[PET-OMat-S (machine-learned potential)] LaPrZn6Si4 (P6/mmm) (remark: doubtful: the cell and its end members may not have kept one structure): ΔH_mix relative to LaZn3Si2 (P6/mmm) and PrZn3Si2 (P6/mmm) = 0.647 meV atom⁻¹